Calculated properties

LiCa2C3H in P4/mbm by Pollmann-Büttner model on r2SCAN, with the ions' screening, across the indirect gap => binding energy of the indirect exciton with the ions' screening 0.0086 eV
CsSbSe2 in C2/c, #15 by r2SCAN+rVV10 => binding energy of the indirect exciton with the ions' screening 0.2041 eV, binding energy of the lowest exciton with the ions' screening 0.2041 eV, radius of the lowest exciton with the ions' screening 4.5 Å, phonon energy under which nine tenths of the ions' screening lies 28 meV, share by which the ions weaken the lowest exciton's binding 38 %